Simulation summary

Ni4Al [I4/m], (001) surface, 5.3 Å film
functional: hybrid DFT (HSE06)
N(E) within ~0.2 eV of EF: 0.398 states/eV per atom

SrPdSb [P-6m2], (11-20) surface, 6.8 Å film
functional: DFT (PBEsol)
N(E) within ~0.2 eV of EF: 0.845 states/eV per atom

Hf1 Ru1 Sb1 (110) [F-43m], film thickness 17.7 Å
functional: hybrid DFT (HSE06)
calculated band gap: 0.00 eV

B2 Cu1 Ir5 Mg2 [P4/mbm], Ir-site Zn (ZnIr) (4-fold site), 1 in every 20 substituted
functional: DFT (r2SCAN)
remark: doubtful
energy of substitution: 0.89 eV